DFT results

HSE06 (partly with r2SCAN force constants) + T-matrix run on aluminum nitride, point defect Pt_Al, neutral, 3 unpaired electrons (remark: not checked against measurements; leaves out scattering by the defect's spin or reorientation) finished: lowest phonon scattering resonance frequency (sharp or broad) from phase-shift analysis = 2.4 THz